RuH(PF3) adsorbed on Al/Ru-terminated RuAl(110) was studied in rev-vdW-DF2 (remark: a ligand is bound by another atom than usual), where its Ru-H bond length of the adsorbed species equals 1.72 Å.